Task: estimate the r2SCAN+rVV10//rev-vdW-DF2 result for CHOH* → COH* + H* on C49 TiSi₂(021) (Si-terminated, a < c < b setting) (remark: the same calculation in rev-vdW-DF2 missed its lab check).
Answer: activation barrier from the adsorbed reactant 0.93 eV

Q: What does a collision-limit estimate on r2SCAN-D4//PBE0-D3(BJ) give for the gas-phase reaction SnF4(py) → SnF4 + pyridine (py: pyridine) (remark: not checked against measurements)?
A: The log10 of an upper bound on the high-pressure rate constant in s⁻¹ (200 °C) is 3.6, the log10 of an upper bound on the high-pressure rate constant in s⁻¹ (300 °C) is 6.1 and the log10 of an upper bound on the high-pressure rate constant in s⁻¹ (400 °C) is 7.8.

Q: What does one-shot HSE06 on r2SCAN+rVV10 orbitals and geometries give for a free-standing Hf₀.₅Zr₀.₅O₂ slab (parent phase: tetragonal P42/nmc, orientation: (101), cation layers: 5) (1 O replaced (2 Cl for each) per 45 Å² surface cell per side, layer-by-layer Hf/Zr ordering, indices of the 3.6 × 3.6 × 5.2 Å bulk cell) (remark: this method missed its lab check; the k-mesh can miss a band edge)?
A: The ionisation energy (from the bulk band edge, mean of both faces) is 9.43 eV.

Q: What does DFT-r2SCAN give for an In atom (bonded to 6 O; 2.90 Å from the defect) at interstitial H (charge +1; as a hydroxyl; nearest metals Ga at 2.5 Å, Zn at 2.6 Å, In at 2.7 Å, In at 2.9 Å and In at 3.1 Å) in amorphous oxide with a metal composition of In:Ga:Zn = 3:1:1 (remark: such values missed their lab check, which had only other elements; a learned potential made the glass)?
A: The quadrupole coupling C_Q of ¹¹⁵In is -227 MHz and the field-gradient asymmetry η is 0.23.

Q: What does DFT-r2SCAN give for a Zn atom (bonded to 4 O; 2.54 Å from the defect) at an O vacancy (charge +2; the missing O was bonded to 1 In and 3 Zn; nearest metals Zn at 2.0 Å, In at 2.3 Å, Zn at 2.4 Å, Zn at 2.5 Å and In at 3.6 Å) in amorphous oxide with a metal composition of In:Ga:Zn = 5:1:6 (remark: not checked against measurements; a learned potential made the glass; without the cell's charged background, about 0.2 eV higher per unit of positive charge; with the core hole its sign may differ)?
A: The initial-state Zn 1s binding-energy shift (relative to its element's mean in the defect-free film) is 0.55 eV and the initial-state Zn 1s binding-energy shift (relative to the same atom without the defect) is 0.56 eV.

Task: estimate the rev-vdW-DF2 result for decomposition of adsorbed CH₂CNC to adsorbed CH₂C and adsorbed CN on the Ni(111) surface (remark: not checked against measurements).
Answer: reaction energy (each species adsorbed separately) -0.59 eV

Q: What does r2SCAN on HSE06 geometries give for a germanium–vacancy defect pair (Ge_{Si}–v_{Si}) in beta-silicon nitride (charge -1, spin 1/2, about C1 symmetry, nucleus: N with 2 Si at 1.63 Å, 3.17 Å from the atom with the most spin)?
A: The quadrupole coupling eQVzz/h of ¹⁴N is 0.76 MHz and the net spin on the atom (in its Voronoi cell) is 0.049 electrons.

Task: estimate the PBEsol + dilute-defect thermodynamics with r2SCAN vibrations result for Os vacancy in Os2Al3 (I4/mmm) (remark: the same calculation in r2SCAN missed its lab check on diffusion in compounds; uses lower magnetic states in which it wasn't relaxed).
Answer: log10 of the equilibrium concentration per lattice site at 400 °C (stoichiometric crystal) -13.7, log10 of the equilibrium concentration per lattice site at 400 °C (0.2 at.% excess Al) -8.7 and log10 of the equilibrium concentration per lattice site at 400 °C (0.2 at.% excess Os) -18.7

Task: estimate the RPBE//rev-vdW-DF2 result for Rh(111) with adsorbed cyclo-CH₂CH₂CH₂CH₂CH₂CH₂ (remark: the same calculation in rev-vdW-DF2 missed its lab check).
Answer: adsorption energy (negative if bound) 0.38 eV and formation energy (against CH4(g) and H2(g)) 5.09 eV

Task: estimate the PBE0-D3(BJ) result for gaseous P(CF3)Cl2.
Answer: dipole moment 0.89 D, HOMO energy -8.29 eV, theoretical HOMO-LUMO gap 6.58 eV, zero-point energy 48.0 kJ/mol, standard entropy at 298 K 369 J/(mol K) and harmonic wavenumber of the strongest infrared band 1162 cm-1

Q: What does r2SCAN+rVV10 give for the reaction SiH4(g) + H* → SiH3* + H2(g) (exchange with a surface group; the molecule's Si atom gives one of its own H atoms to the leaving group, and takes the surface's) at a surface C atom on hydrogen-terminated 4H-SiC(000-1) surface (cell area 0.98 nm²)?
A: The change in the cell's outward dipole (after the step, with any gaseous product gone, from the surface before the step) is -0.20 e Å.

Q: What does DD-PBE0 give for H at an interstitial site in a-Ga₂O₃ (averaged over samples, Fermi level at EC, chemical potential from ½H₂) (remark: a learned potential made the glass; the activation energy is too high, to judge by measurements)?
A: The lowest formation energy plus long-range migration barrier (charge +1) is 1.73 eV.

Task: estimate the r2SCAN on r2SCAN+rVV10 geometries result for 2H-MoSe2 (P63/mmc) with Ta on 2% of the Mo sites (3.2×10²⁰ cm⁻³) (bulk layered crystal, periodic array of neutral dopants, at the undoped r2SCAN+rVV10 lattice, no spin-orbit coupling) (remark: the same calculation in HSE06 missed its lab check).
Answer: optical effective mass of the holes 0.998 m_e and unscreened plasma energy 0.668 eV

Task: estimate the HSE06-D3(BJ)//r2SCAN+rVV10 with a ωB97M-V cluster correction result for the etch step (*O)3SiH + HF(g) + NH3(g) → (*O)2SiHF + *OH + NH3(g) (HF breaking the Si-O back bond, with NH3 as the proton's relay) on α-cristobalite SiO2(101) with 4.9 Si-H per nm² (cell area 1.63 nm²) (remark: not checked against measurements; a better way to the gas may need less).
Answer: desorption energy of the gaseous product 0.57 eV

Task: estimate the HSE06 + one-dimensional multiphonon theory result for iridium in an interstitial position (Irᵢ) in sapphire (alumina) (total magnetization (μB): 0 for q = +3, 1 for q = +2, metastable minimum for q = +2) (remark: the same atoms are lower as another defect; the carrier changes its orbital on the way; from an extrapolated curve; other routes probably dominate; such values missed their lab check badly, and real capture can be far faster).
Answer: direct multiphonon capture cross-section at 300 K (electron capture at charge +3) 5.6e-16 cm², direct multiphonon capture cross-section at 150 K (electron capture at charge +3) 6e-16 cm², direct multiphonon capture cross-section at 450 K (electron capture at charge +3) 9.3e-16 cm², direct multiphonon capture coefficient at 300 K (electron capture at charge +3) 1.1e-08 cm³/s and activation energy of the capture cross-section near 300 K (electron capture at charge +3) 0.02 eV

Task: estimate the PBEsol + Boltzmann transport with a constant mean free path result for B2 YMg (r2SCAN-relaxed structure) (remark: not checked against measurements).
Answer: transverse orbital magnetoresistance Δρ/ρ (averaged over three axes, with field times mean free path at 100 T nm) 0.69 %, transverse orbital magnetoresistance Δρ/ρ (averaged over three axes, with field times mean free path at 1000 T nm) 14 %, longitudinal orbital magnetoresistance Δρ/ρ (averaged over three axes, with field times mean free path at 100 T nm) 0.36 % and longitudinal orbital magnetoresistance Δρ/ρ (averaged over three axes, with field times mean free path at 1000 T nm) 8.4 %

Task: estimate the r2SCAN ΔSCF on r2SCAN+rVV10 geometries result for a Zn atom (bonded to 2 C, and to 2 O of the surface) of intact adsorbed ZnEt2 on clean monoclinic HfO₂(-111) slab (surface concentration Γ = 0.76 nm⁻²) (remark: its lab check passed, but had no case like this; its calibration, in a metal, may not carry over).
Answer: core-level Zn 2p3/2 binding energy (from the vacuum level of the adsorbate-free surface, calibrated to one measured line) 1026.39 eV

Task: estimate the LAK on r2SCAN geometries result for an O atom (neighbours In at 2.09 Å (which has 4 O), In at 2.11 Å (5 O), Zn at 2.16 Å (4 O), In at 2.25 Å (6 O); 3.73 Å from the defect) at an O vacancy holding one H (charge 0; as H on metal; the missing O was bonded to 1 In and 2 Zn; nearest metals Zn at 1.8 Å, Zn at 1.8 Å, In at 2.6 Å, Ga at 3.3 Å and Ga at 3.7 Å) in amorphous oxide with a metal composition of In:Ga:Zn = 1:2:1 (remark: a learned potential made the glass; this form is never the stable one in HSE06).
Answer: net s spin on the atom (in its PAW sphere) 0.006 electrons and net p spin on the atom (in its PAW sphere) 0.066 electrons

Q: What does optB88-vdW//rev-vdW-DF2 give for the reaction 3 Ir(EtCp)(cod)(g) + 5/2 Si2H6(g) → Ir3Si5(s) + 3 cyclo[C(CHCH3)CHCHCHCH](g) + 3 CHCCCH(g) + 6 C2H2(g) + 18 H2(g) (cod: 1,5-cyclooctadiene) (remark: this method missed its lab check, putting depositions too far uphill)?
A: The electronic reaction energy is 25.74 eV, the reaction free energy with each gas at 1 bar (200 °C) is 5.07 eV, the reaction free energy with each gas at 1 bar (300 °C) is 1.50 eV and the reaction free energy with each gas at 1 bar (400 °C) is -2.13 eV.

Q: What does rev-vdW-DF2 give for the formation of CH* and NH* from CHNH* on the Mo/N-terminated (001) facet of β-phase Mo₂N (remark: this method missed its lab check)?
A: The activation barrier from the adsorbed reactant is 1.71 eV.

Q: What does r2SCAN ΔSCF on r2SCAN+rVV10 geometries give for a C atom (in C4H8O; bonded to 3 H and C) of reacted butanal (inserted into a surface Si-Si bond) on OH/H-terminated Si(100)-(2×1) (one of each per dimer, all OH on the same side of the dimer row) (surface concentration Γ = 0.85 nm⁻²) (remark: other products may be lower)?
A: The core-level C 1s binding energy (from the vacuum level of the adsorbate-free surface, calibrated to one measured line) is 289.46 eV.

Task: estimate the ωB97X-D3(BJ) result for gaseous Rh(MeCp)(C2H4)2⁺ (doublet, cation of: bis(ethylene)(methylcyclopentadienyl)rhodium).
Answer: shortest Rh-C distance (center to ligand) 2.167 Å, longest Rh-C distance (center to ligand) 2.267 Å, C2H4-Rh-C2H4 angle 97 degrees and C2H4-Rh-MeCp angle 130 degrees

Q: What does r2SCAN ΔSCF on r2SCAN+rVV10 geometries give for a surface O atom (bonded to H, Ga and In; 0.1 Å below the adsorbate-free surface's top heavy atom) beside reacted hexafluoroacetylacetone (enol) (split into C5HF6O2 (on In and Zn) and H (on O)) on clean a-InGaZnO₄ slab (surface concentration Γ = 0.86 nm⁻²) (remark: its lab check passed, but had no case like this; one small patch, and a learned potential made the glass; other products may be lower)?
A: The core-level O 1s binding energy (from the vacuum level of the adsorbate-free surface, calibrated to one measured line) is 538.63 eV, the core-level O 1s binding-energy shift (relative to the substrate's own line) is 2.59 eV, the initial-state part of the O 1s shift (relative to the substrate's own line) is 1.48 eV and the final-state (screening) part of the O 1s shift (relative to the substrate's own line) is 1.11 eV.

Q: What does r2SCAN-D4/SMD//B3LYP-D4 give for Si-O bond breaking by the HF/H₃O⁺ pair in the water-solvated Si(CH₃)(OH)₂-OSi(OH)₃ cluster model of a low-dielectric-constant organosilicate (3 extra explicit H2O, [preassociated etchant] = 1 M, associative mechanism) (remark: this method missed its lab check)?
A: The Gibbs energy barrier at 25 °C (largest rise from the reactants or any minimum reached first) is 52.4 kJ/mol and the log10 of the Eyring rate per bond in s⁻¹ (25 °C, 1 mol/L of preassociated etchant) is 3.6.